Calculated properties

compound, symmetry, case, method, remark, result, experiment
Au9AgIn2, I4/mmm, I4/mmm order with 56% unlike pairs, DFT (r2SCAN), -, electronic DOS in a window of about ±0.4 eV centered on the Fermi energy 0.309 states/eV per atom; ΔE vs. P4/mmm order -2.675 meV/atom, -
MnBPb, P2_1/m, 90° spin-spiral state, DFT (LDA), -, electronic DOS in a window of about ±0.4 eV centered on the Fermi energy 0.854 states/eV per atom; largest local magnetic moment (spin contribution) 1.839 Bohr magnetons; relative total energy (ferromagnetic start = 0) 67.97 meV per Mn atom, -
La4ZnCdAs8, I-42m, uniaxial [100] strain of +0.5%, DFT (PBEsol), -, electronic DOS in a window of about ±0.4 eV centered on the Fermi energy 0.269 states/eV per atom; total energy per atom referenced to zero strain 0.240 meV/atom; uniaxial stress (tension positive) 0.641 GPa, -
Ta6NbMo5, Immm, -, HSEsol, -, electronic DOS in a window of about ±0.4 eV centered on the Fermi energy 0.706 states/eV per atom, -
NbMoSe4, R3m, P = 8 GPa, r2SCAN+D3(BJ), -, electronic DOS in a window of about ±0.4 eV centered on the Fermi energy 0.352 states/eV per atom, -
Co2MnGa, Pm-3m, -, DFT (r2SCAN), -, electronic DOS in a window of about ±0.4 eV centered on the Fermi energy 0.838 states/eV per atom; spin polarisation in the vicinity of the Fermi level 1.73 %; largest local magnetic moment (spin contribution) 3.359 Bohr magnetons; ΔE vs. Fm-3m order 39.57 meV/atom, "Co2MnGa (L21, Fm-3m): ordered moment = 3 μB (for Mn)"
MgPd4O8, R-3m, applied [11-20]–[1-100] shear of +3.6%, DFT (PBEsol), "doubtful: the cells may differ in a second way, such as a distortion that only some of them made, so their differences needn't come from the stated change", electronic DOS in a window of about ±0.4 eV centered on the Fermi energy 0.482 states/eV per atom, -
SrCaPtCuAl4, P1, -, BEEF-vdW, -, electronic DOS in a window of about ±0.4 eV centered on the Fermi energy 0.424 states/eV per atom, -
ZrPt5Co2, I4/mmm, AFM stacking of FM (110) layers, HSE12s, -, electronic DOS in a window of about ±0.4 eV centered on the Fermi energy 0.271 states/eV per atom; largest local magnetic moment (spin contribution) 2.620 Bohr magnetons, -
In5C3As, P6_3mc, -, DFT (LDA), -, electronic DOS in a window of about ±0.4 eV centered on the Fermi energy 0.141 states/eV per atom, -
LiNbIrAl, P4/nmm, -, HISS, -, electronic DOS in a window of about ±0.4 eV centered on the Fermi energy 0.226 states/eV per atom, -
MnPtS2, R-3m, spins alternating (0001) planes, DFT (r2SCAN), -, electronic DOS in a window of about ±0.4 eV centered on the Fermi energy 0.491 states/eV per atom; largest local magnetic moment (spin contribution) 2.221 Bohr magnetons, -
Ni9Al2Si, P4/mmm, P = 4.5 GPa, TM, doubtful: the cell isn't fully relaxed, electronic DOS in a window of about ±0.4 eV centered on the Fermi energy 0.892 states/eV per atom, -
TiVNb2S8, P-3m1, -, DFT (r2SCAN), -, electronic DOS in a window of about ±0.4 eV centered on the Fermi energy 0.476 states/eV per atom; spin polarisation in the vicinity of the Fermi level 30.71 %; largest local magnetic moment (spin contribution) 1.208 Bohr magnetons, -
PbAg2SnS4, Imma, -, vdW-DF-C09, -, electronic DOS in a window of about ±0.4 eV centered on the Fermi energy 0.287 states/eV per atom, -
Mn2Ag2AsS6, C2/m, "ordering with C2/m symmetry, 56% of pairs unlike", hybrid DFT (HSE06), -, electronic DOS in a window of about ±0.4 eV centered on the Fermi energy 0.200 states/eV per atom; spin polarisation in the vicinity of the Fermi level 97.00 %, -
Y4SiPTeSe, Imma, "ordering with C2/m symmetry, 50% of pairs unlike", TASK, -, electronic DOS in a window of about ±0.4 eV centered on the Fermi energy 0.249 states/eV per atom, -
NbMo3S4Se4, P-6m2, -, DFT (PBEsol), -, electronic DOS in a window of about ±0.4 eV centered on the Fermi energy 0.225 states/eV per atom, -
V3Mn2ReCo3Pt3, P-1, "under biaxial strain of +1.5% in the (100) plane, other dimensions fixed", DFT (PBEsol), doubtful, electronic DOS in a window of about ±0.4 eV centered on the Fermi energy 0.874 states/eV per atom; spin polarisation in the vicinity of the Fermi level -4.16 %; largest local magnetic moment (spin contribution) 2.384 Bohr magnetons; total energy per atom referenced to zero strain 10.30 meV/atom; avg. in-plane stress (+ = tension) 8.382 GPa, -
TaW3S3Se5, P3m1, -, vdW-DF2, -, electronic DOS in a window of about ±0.4 eV centered on the Fermi energy 0.211 states/eV per atom, -
Fe2Pd5, C2/c, uniaxial [010] strain of -2.4%, EV93, -, electronic DOS in a window of about ±0.4 eV centered on the Fermi energy 0.780 states/eV per atom; spin polarisation in the vicinity of the Fermi level -60.58 %; largest local magnetic moment (spin contribution) 3.214 Bohr magnetons, -
Mo2ZnO4, Fd-3m, -, mBEEF, -, electronic DOS in a window of about ±0.4 eV centered on the Fermi energy 0.497 states/eV per atom, -
La2SbSe, Imma, -, mTASK, -, electronic DOS in a window of about ±0.4 eV centered on the Fermi energy 0.365 states/eV per atom, -
SrAcFeO4, I4mm, spins up-up-down, N12, -, electronic DOS in a window of about ±0.4 eV centered on the Fermi energy 0.531 states/eV per atom; spin polarisation in the vicinity of the Fermi level -11.22 %; largest local magnetic moment (spin contribution) 2.706 Bohr magnetons, -
Ca3Au2Zn2Sb4, P-3m1, +1.2% isotropic strain within the (0001) plane, DFT (PBEsol), -, electronic DOS in a window of about ±0.4 eV centered on the Fermi energy 0.141 states/eV per atom; total energy per atom referenced to zero strain 2.813 meV/atom; avg. in-plane stress (+ = tension) 1.572 GPa, -
SnSTe, Pm, "ordering with Pm symmetry, 63% of pairs unlike", r2SCAN+rVV10, doubtful: a label or description may not fit the structure that was computed, electronic DOS in a window of about ±0.4 eV centered on the Fermi energy 0.169 states/eV per atom; ΔE vs. Aem2 order -59.90 meV/atom, -
ScTiMn2Cu8Ga4, I4/mmm, -, DFT (r2SCAN), -, electronic DOS in a window of about ±0.4 eV centered on the Fermi energy 0.309 states/eV per atom; spin polarisation in the vicinity of the Fermi level 3.88 %; largest local magnetic moment (spin contribution) 3.914 Bohr magnetons, -
Hf2ZrCr3N6, P-62m, -, hybrid DFT (HSE06), "doubtful: the average over energy may be far from the value at the Fermi level itself, and can even change the other way", electronic DOS in a window of about ±0.4 eV centered on the Fermi energy 0.293 states/eV per atom, -
MgZrCoRh, P-42m, -, MS-PBEl, -, electronic DOS in a window of about ±0.4 eV centered on the Fermi energy 0.397 states/eV per atom, -
CsLiHgF6, P-31c, -, DFT (LDA), -, electronic DOS in a window of about ±0.4 eV centered on the Fermi energy 0.606 states/eV per atom, -
MnNi5Ga6, Immm, -, SOGGA, not the ground state, electronic DOS in a window of about ±0.4 eV centered on the Fermi energy 0.556 states/eV per atom; spin polarisation in the vicinity of the Fermi level -4.13 %; largest local magnetic moment (spin contribution) 1.835 Bohr magnetons, -
V2Pt3S5Se5, P3m1, -, MS-B86bl, -, electronic DOS in a window of about ±0.4 eV centered on the Fermi energy 0.346 states/eV per atom; spin polarisation in the vicinity of the Fermi level 65.26 %; largest local magnetic moment (spin contribution) 1.412 Bohr magnetons, -